First-principles data

[r2SCAN meta-GGA] diamond-cubic Ge [Fd-3m], Au(Ge) defect, experimental lattice constants, q = +1 (remark: the ground state's spin is unsure): Bader charge of Ge (one atom 2.4 Å from the defect's centre) = 0.08 e, Bader charge of Ge (mean over 3 atoms 2.5 Å from the defect's centre) = 0.17 e, Bader charge of Ge (one atom 3.9 Å from the defect's centre) = 0.00 e, Bader charge of Ge (mean over 8 atoms 4.0 Å from the defect's centre) = 0.01 e, Bader charge of Ge (mean over 2 atoms 4.1 Å from the defect's centre) = 0.00 e